Calculated properties

## VSb2I2 [P-3m1], element: Sb
r2SCAN, with a core hole results
average Sb 3d5/2 core-electron binding energy (CEBE) in the core-hole approach: 527.71 eV
largest Sb 3d5/2 core-level shift between any two sites: 0.00 eV